Simulation summary

HfO$_2$(001) (monoclinic, hydroxylated, bridging OH at 7.6 nm⁻²), surface Hf atom (bonded to 6 O, and to N of the adsorbate; 1.1 Å below the adsorbate-free surface's top heavy atom) beside intact adsorbed NH3, coverage 0.95 per nm² | r2SCAN ΔSCF on r2SCAN+rVV10 geometries (remark: its lab check passed, but had no case like this; its calibration, in a metal, may not carry over; less sure for a transition metal in a compound) | Hf 4f7/2 binding energy (referenced to the vacuum level of the adsorbate-free surface, calibrated to one measured line) 21.38 eV